Computed values

[hybrid DFT (HSE06)] Ni5S5O3 [Cm] (remark: doubtful: it includes the strain energy of another functional's geometry): enthalpy of mixing ΔH_mix from the C2/m end members Ni5O8 and Ni5S8 = 222.2 meV per atom